DFT results

Q: What does r²SCAN give for Sc2Ni2Au [#127]?
A: The CIELAB lightness L* is 78, the CIELAB a* is 1, the CIELAB b* (+ yellow, − blue) is 2 and the CIE 1976 a,b chroma is 2.